With PET-MAD, by classical dynamics, we obtain for Na4BaO3 (C2/m, no. 12) (element: Na, temperature: 600, vacancies: 0) a log10 of Na's tracer diffusion coefficient (or its upper limit) at 600 K in the perfect crystal, in dynamics under a universal potential of -5.80 cm²/s, a log10 of Na's ionic conductivity (or its upper limit) at 600 K in the perfect crystal, in dynamics under a universal potential of -0.50 S/cm and an activation energy of Na's diffusion in the perfect crystal, in dynamics under a universal potential of 0.29 eV.